First-principles data

| compound | space group | theory | dν/dP of the highest-wavenumber mode [cm-1/GPa] | −∂ln ν/∂ln V for the topmost phonon mode | minimum mode Grüneisen parameter for frequencies at or above 50 cm-1 | bulk modulus [GPa] |
|---|---|---|---|---|---|---|
| rhombohedral Y2CBr2 | R-3m, rhombohedral | r²SCAN+rVV10 | 4.1 | 0.27 | 0.27 | 34 |